DFT results

Compound, Symmetry, Method, Remark, Formation enthalpy [eV/atom], measured
Pd5Sn, "R32, rhombohedral", MACE-MPA-0 (machine-learned potential), -, -0.33, -
MgFeGa, "I4mm, tetragonal", optB88-vdW, not the ground state; doubtful: it includes the strain energy of another functional's geometry, 0.09, -
LuRu2B2, "I4/mmm, tetragonal", MS1, -, -0.40, -
InGa2AlAs4, "I-42m, tetragonal", SevenNet-0 (machine-learned potential), -, -0.36, -
Ga2SbSe4, I4/m, DFT-HSE06, -, -0.41, -
YAgSn, "F-43m, cubic", DFT-HSE06, -, -0.64, -
K2PdS2, "Cmc21, orthorhombic", SevenNet-0 (machine-learned potential), -, -0.89, -
HfTi3N4, Pmm2, MACE-MPA-0 (machine-learned potential), -, -1.73, -
Pt4Mg3In5, "P-43m, cubic", MS-PBEl, -, -0.58, -
Cd2Pb2PSb3, "C2, monoclinic", DFT-PBEsol, -, 0.13, -
BaMgGeSe4, P4/nbm, DFT-r2SCAN, -, -1.31, -
Zn2Cu, "P4/nmm, tetragonal", DFT-HSE06, -, -0.04, Zn2Cu (phase not stated): formation enthalpy -10.413 kcal/mol
Na2ScBiS4, "P2/m, monoclinic", DFT (LDA), -, -1.35, -
Ru2RhNi, P2/m, DFT (LDA), -, 0.15, -
PbCd2SSe2, P-3m1, TM, -, -0.55, -
Ba6NaCd2In3, "Immm, orthorhombic", PET-MAD-S 1.6 (machine-learned potential), -, -0.44, -